We ran PBEsol ΔSCF on r2SCAN+rVV10 geometries on a surface W atom (bonded to H and 10 W; level with the adsorbate-free surface's top heavy atom; one of 2 alike) beside the adsorbed product of the step H2O → OH* + H* (H2O dissociates at a bond to H) on adsorbate-free W(110) (surface coverage 0.88 nm⁻²) (remark: its lab check passed, but had no case like this; the product may have lower forms) and found that its BE(W 4f7/2) relative to the Fermi edge with single-line experimental calibration is 31.19 eV and its W 4f7/2 core-level shift with respect to the substrate line is -0.21 eV.